Computed values

crystal; symmetry; system; functional; E_surf [J/m2]
B2 MgRh; -; (110) surface plane, 6.5 Å film; MACE-MPA-0 (machine-learned potential); 1.48
LaY2LuO6; P3m1; (11-20) surface plane, 3.7 Å film; GGA-PBEsol; 1.13
NiMn; R-3m; (10-10) surface plane, 7.7 Å film; PET-OMat-S (machine-learned potential); 2.25
galena (lead sulfide); Fm-3m; (110) surface plane, 6.4 Å film; GGA-PBEsol; 0.68